DFT results

| Compound | Space group | Theory | Result |
|---|---|---|---|
| SrTi8S16 | P-3m1 | r²SCAN+rVV10 | wavelength of the reflectance dip 400 nm; reflectivity at the dip 21 % |
| RuW2Te4 | P1 | r²SCAN+rVV10 | electron effective mass m* 1.40 m_0 |
| Cu2ZnInSe4 | I-42m | DFT-r2SCAN | unscreened free-carrier plasma energy ħω_p 2.77 eV; smallest principal value of unscreened ħω_p 2.55 eV; lowest-energy plasmon 1.38 eV; photon-energy span of the clear window above the plasmon 0.44 eV; percentage of solar radiation absorbed by an opaque slab 70 %; daylight transmission at 10 nm thickness 82 % |
| CuInZrSeS2 | Cmcm | DFT-r2SCAN | V_zz at the Se nucleus -5.14 ×10²¹ V/m²; EFG asymmetry (Se) 0.80; V_zz at the S nucleus 2.92 ×10²¹ V/m²; EFG asymmetry (S) 0.12; size of the S NMR quadrupolar coupling C_Q 4.90 MHz; highest nuclear quadrupole resonance frequency of sulfur 2.46 MHz |
| NiGeS3 | Amm2 | r²SCAN+rVV10 | VBM-referenced center of mass of the occupied S 3p partial DOS -3.45 eV |
| LaTcO4Br | C2/m | DFT-r2SCAN | electron DOS mass m_de 3.7 m_0; effective density of states in the conduction band at room temperature 1.8e+20 cm⁻³; spacing of the two lowest conduction bands in the spin channel of the CBM 0.20 eV; m*_DOS,h 17 m_0; 300 K effective density of valence-band states N_V 1.8e+21 cm⁻³; valence-band separation E_v1 − E_v2 within the VBM spin channel 0.00 eV |
| RhPd4Pt15 | P4/mmm | DFT-r2SCAN | number of 4d electrons per rhodium atom in filled states 8.1; mean energy of the filled rhodium 4d states measured from the Fermi level -2.78 eV; number of 4d electrons per palladium atom in filled states 9.2; mean energy of the filled palladium 4d states measured from the Fermi level -2.87 eV; number of 5d electrons per platinum atom in filled states 8.9; mean energy of the filled platinum 5d states measured from the Fermi level -3.36 eV |
| La2CrSbO7 | Imma | r²SCAN+U | average Bader volume of La 17.7 Å^3; average Bader volume of Cr 8.4 Å^3; average Bader volume of Sb 9.2 Å^3; average Bader volume of O 13.3 Å^3 |
| MgInGa4 | Immm | DFT-r2SCAN | number of 4p electrons per gallium atom in filled states 2.3; mean energy of the filled gallium 4p states measured from the Fermi level -3.62 eV |
| MnSc2Se4 | C2/m | DFT-r2SCAN | m_e*[010] 0.36 m_0; electron mass 5° off the c-axis 1.3 m_0; electron mass in a direction 5° away from the perpendicular to the b–c plane 2.9 m_0 |
| SrCaAu2Al2 | P-3m1 | DFT-r2SCAN | real relative permittivity (n² − k²) at 633 nm -14; ε_2 at 633 nm 12 |
| Zr4NiSi | I422 | DFT-r2SCAN | number of 4d electrons per zirconium atom in filled states 3.1; mean energy of the filled zirconium 4d states measured from the Fermi level -1.52 eV; number of 3d electrons per nickel atom in filled states 8.8; mean energy of the filled nickel 3d states measured from the Fermi level -2.27 eV; number of 3p electrons per silicon atom in filled states 3.1; mean energy of the filled silicon 3p states measured from the Fermi level -2.87 eV |